Computed values

[r²SCAN+rVV10] non-crystalline 23.5In₂O₃·43.2SnO₂·33.3ZnO (remark: a learned potential made the glass; this method failed its lab check; its conductivities tend to be low): Allen-Feldman thermal conductivity (600 K) = 0.911 W/(m K)
[r²SCAN+rVV10] non-crystalline 75.8HfO₂·9.9Al₂O₃·14.3TiO₂ (remark: a learned potential made the glass; this method failed its lab check; its conductivities tend to be low): Allen-Feldman thermal conductivity (600 K) = 1.04 W/(m K)
[r²SCAN+rVV10] non-crystalline As₂₂Te₇₈ (remark: a learned potential made the glass; this method failed its lab check; its conductivities tend to be low): Allen-Feldman thermal conductivity (600 K) = 0.131 W/(m K)
[r²SCAN+rVV10] amorphous Hf63Si27Ta10 oxide (remark: a learned potential made the glass; this method failed its lab check; its conductivities tend to be low): Allen-Feldman thermal conductivity (100 K) = 0.330 W/(m K), Allen-Feldman thermal conductivity (150 K) = 0.449 W/(m K), Allen-Feldman thermal conductivity (200 K) = 0.538 W/(m K), Allen-Feldman thermal conductivity (250 K) = 0.605 W/(m K), Allen-Feldman thermal conductivity (400 K) = 0.720 W/(m K), Allen-Feldman thermal conductivity (500 K) = 0.759 W/(m K)
[r²SCAN+rVV10] non-crystalline 34.2In₂O₃·29.5ZnO·24.2SnO₂·12.1HfO₂ (remark: a learned potential made the glass; this method failed its lab check; its conductivities tend to be low): Allen-Feldman thermal conductivity (600 K) = 0.892 W/(m K)
[r²SCAN+rVV10] non-crystalline Ag₁₉Se₈₁ (remark: a learned potential made the glass; this method failed its lab check; its conductivities tend to be low): Allen-Feldman thermal conductivity (600 K) = 0.177 W/(m K)
[r²SCAN+rVV10] non-crystalline 53.8Al₂O₃·36.9ZrO₂·9.2SiO₂ (remark: a learned potential made the glass; this method failed its lab check; its conductivities tend to be low): Allen-Feldman thermal conductivity (100 K) = 0.482 W/(m K), Allen-Feldman thermal conductivity (150 K) = 0.737 W/(m K), Allen-Feldman thermal conductivity (200 K) = 0.933 W/(m K), Allen-Feldman thermal conductivity (250 K) = 1.08 W/(m K), Allen-Feldman thermal conductivity (400 K) = 1.32 W/(m K), Allen-Feldman thermal conductivity (500 K) = 1.40 W/(m K)
[r²SCAN+rVV10] non-crystalline 74.2SiO₂·16.5CaO·3.1P₂O₅·6.2TiO₂ (remark: a learned potential made the glass; this method failed its lab check; its conductivities tend to be low): Allen-Feldman thermal conductivity (600 K) = 0.989 W/(m K)
[r²SCAN+rVV10] non-crystalline 50PbO·50ZrO₂ (remark: a learned potential made the glass; this method failed its lab check; its conductivities tend to be low): Allen-Feldman thermal conductivity (100 K) = 0.265 W/(m K), Allen-Feldman thermal conductivity (150 K) = 0.368 W/(m K), Allen-Feldman thermal conductivity (200 K) = 0.442 W/(m K), Allen-Feldman thermal conductivity (250 K) = 0.493 W/(m K), Allen-Feldman thermal conductivity (400 K) = 0.571 W/(m K), Allen-Feldman thermal conductivity (500 K) = 0.594 W/(m K)
[r²SCAN+rVV10] non-crystalline Ge₁₅Te₇₈Se₇ (remark: a learned potential made the glass; this method failed its lab check; its conductivities tend to be low): Allen-Feldman thermal conductivity (100 K) = 0.122 W/(m K), Allen-Feldman thermal conductivity (150 K) = 0.126 W/(m K), Allen-Feldman thermal conductivity (200 K) = 0.128 W/(m K), Allen-Feldman thermal conductivity (250 K) = 0.128 W/(m K), Allen-Feldman thermal conductivity (400 K) = 0.129 W/(m K), Allen-Feldman thermal conductivity (500 K) = 0.129 W/(m K)
[r²SCAN+rVV10] amorphous Ti65Hf25Y10 oxide (remark: a learned potential made the glass; this method failed its lab check; its conductivities tend to be low): Allen-Feldman thermal conductivity (100 K) = 0.440 W/(m K), Allen-Feldman thermal conductivity (150 K) = 0.642 W/(m K), Allen-Feldman thermal conductivity (200 K) = 0.794 W/(m K), Allen-Feldman thermal conductivity (250 K) = 0.904 W/(m K), Allen-Feldman thermal conductivity (400 K) = 1.09 W/(m K), Allen-Feldman thermal conductivity (500 K) = 1.14 W/(m K)
[r²SCAN+rVV10] amorphous Zr50Ti36Bi14 oxide (remark: a learned potential made the glass; this method failed its lab check; its conductivities tend to be low): Allen-Feldman thermal conductivity (100 K) = 0.430 W/(m K), Allen-Feldman thermal conductivity (150 K) = 0.628 W/(m K), Allen-Feldman thermal conductivity (200 K) = 0.774 W/(m K), Allen-Feldman thermal conductivity (250 K) = 0.877 W/(m K), Allen-Feldman thermal conductivity (400 K) = 1.04 W/(m K), Allen-Feldman thermal conductivity (500 K) = 1.09 W/(m K)
[r²SCAN+rVV10] non-crystalline 15.6La₂O₃·84.4TeO₂ (remark: a learned potential made the glass; this method failed its lab check; its conductivities tend to be low): Allen-Feldman thermal conductivity (600 K) = 0.538 W/(m K)
[r²SCAN+rVV10] amorphous Hf74La26 oxynitride with 27% N (remark: a learned potential made the glass; this method failed its lab check; its conductivities tend to be low): Allen-Feldman thermal conductivity (100 K) = 0.406 W/(m K), Allen-Feldman thermal conductivity (150 K) = 0.543 W/(m K), Allen-Feldman thermal conductivity (200 K) = 0.645 W/(m K), Allen-Feldman thermal conductivity (250 K) = 0.718 W/(m K), Allen-Feldman thermal conductivity (400 K) = 0.832 W/(m K), Allen-Feldman thermal conductivity (500 K) = 0.867 W/(m K)
[r²SCAN+rVV10] non-crystalline Ga₂₀As₂₂Se₃₆S₂₂ (remark: a learned potential made the glass; this method failed its lab check; its conductivities tend to be low): Allen-Feldman thermal conductivity (600 K) = 0.192 W/(m K)
[r²SCAN+rVV10] non-crystalline Ag₁₆Si₂₆S₅₈ (remark: a learned potential made the glass; this method failed its lab check; its conductivities tend to be low): Allen-Feldman thermal conductivity (100 K) = 0.202 W/(m K), Allen-Feldman thermal conductivity (150 K) = 0.238 W/(m K), Allen-Feldman thermal conductivity (200 K) = 0.259 W/(m K), Allen-Feldman thermal conductivity (250 K) = 0.273 W/(m K), Allen-Feldman thermal conductivity (400 K) = 0.291 W/(m K), Allen-Feldman thermal conductivity (500 K) = 0.297 W/(m K)
[r²SCAN+rVV10] non-crystalline Sb₅₃Te₂₈S₁₉ (remark: a learned potential made the glass; this method failed its lab check; its conductivities tend to be low): Allen-Feldman thermal conductivity (100 K) = 0.146 W/(m K), Allen-Feldman thermal conductivity (150 K) = 0.153 W/(m K), Allen-Feldman thermal conductivity (200 K) = 0.156 W/(m K), Allen-Feldman thermal conductivity (250 K) = 0.157 W/(m K), Allen-Feldman thermal conductivity (400 K) = 0.159 W/(m K), Allen-Feldman thermal conductivity (500 K) = 0.159 W/(m K)
[r²SCAN+rVV10] non-crystalline 66SnO₂·27ZnO·7HfO₂ (remark: a learned potential made the glass; this method failed its lab check; its conductivities tend to be low): Allen-Feldman thermal conductivity (100 K) = 0.437 W/(m K), Allen-Feldman thermal conductivity (150 K) = 0.585 W/(m K), Allen-Feldman thermal conductivity (200 K) = 0.689 W/(m K), Allen-Feldman thermal conductivity (250 K) = 0.762 W/(m K), Allen-Feldman thermal conductivity (400 K) = 0.877 W/(m K), Allen-Feldman thermal conductivity (500 K) = 0.911 W/(m K)
[r²SCAN+rVV10] amorphous Sn53Zn22Si15In10 oxide (remark: a learned potential made the glass; this method failed its lab check; its conductivities tend to be low): Allen-Feldman thermal conductivity (100 K) = 0.414 W/(m K), Allen-Feldman thermal conductivity (150 K) = 0.546 W/(m K), Allen-Feldman thermal conductivity (200 K) = 0.635 W/(m K), Allen-Feldman thermal conductivity (250 K) = 0.696 W/(m K), Allen-Feldman thermal conductivity (400 K) = 0.792 W/(m K), Allen-Feldman thermal conductivity (500 K) = 0.822 W/(m K)
[r²SCAN+rVV10] non-crystalline 45.5ZnO·13.6Ga₂O₃·23.9SiO₂·17SnO₂ (remark: a learned potential made the glass; this method failed its lab check; its conductivities tend to be low): Allen-Feldman thermal conductivity (100 K) = 0.416 W/(m K), Allen-Feldman thermal conductivity (150 K) = 0.535 W/(m K), Allen-Feldman thermal conductivity (200 K) = 0.611 W/(m K), Allen-Feldman thermal conductivity (250 K) = 0.663 W/(m K), Allen-Feldman thermal conductivity (400 K) = 0.744 W/(m K), Allen-Feldman thermal conductivity (500 K) = 0.770 W/(m K)
[r²SCAN+rVV10] non-crystalline 83SiO₂·17Li₂O (remark: a learned potential made the glass; this method failed its lab check; its conductivities tend to be low): Allen-Feldman thermal conductivity (600 K) = 1.22 W/(m K)
[r²SCAN+rVV10] non-crystalline 80TeO₂-20WO₃ (mol%) (remark: a learned potential made the glass; this method failed its lab check; its conductivities tend to be low): Allen-Feldman thermal conductivity (100 K) = 0.290 W/(m K), Allen-Feldman thermal conductivity (150 K) = 0.370 W/(m K), Allen-Feldman thermal conductivity (200 K) = 0.427 W/(m K), Allen-Feldman thermal conductivity (250 K) = 0.470 W/(m K), Allen-Feldman thermal conductivity (400 K) = 0.543 W/(m K), Allen-Feldman thermal conductivity (500 K) = 0.568 W/(m K)
[r²SCAN+rVV10] non-crystalline 51.5In₂O₃·48.5ZnO (remark: a learned potential made the glass; this method failed its lab check; its conductivities tend to be low): Allen-Feldman thermal conductivity (600 K) = 0.908 W/(m K)
[r²SCAN+rVV10] non-crystalline 47.4ZnO·37SnO₂·15.6Ga₂O₃ (remark: a learned potential made the glass; this method failed its lab check; its conductivities tend to be low): Allen-Feldman thermal conductivity (600 K) = 0.888 W/(m K)